First-principles data

At the r2SCAN+U level, the (10-10) surface of FePtSbO6 [P-31c] (ending in PtO2 (out of PtSbO4) over SbO2 (out of PtSbO4) and Fe2O4, from the bulk band edges) shows an electron affinity (EA) of 4.8 eV.

At the HSE06 level, the (10-11) surface of SmFe3(BO3)4 [R32] (ending in O over O and Fe, from the bulk band edges) (remark: 4f levels left out) shows an electron affinity (EA) of 4.5 eV.

At the HSE06 level, the (0001) Sr2CuAgAs2 surface [P-6m2] (outermost layer a half-occupied layer of Sr, subsurface AgAs, from the bulk band edges) (remark: The ionisation energy lies outside the usual range, so it may be wrong) shows an electron affinity (EA) of 0.8 eV.

According to r2SCAN, the (100) magnesium scandium sulfide thiospinel surface (outermost layer a half-occupied layer of Mg, subsurface 2 S, from the bulk band edges) has an electron affinity (EA) of 4.0 eV.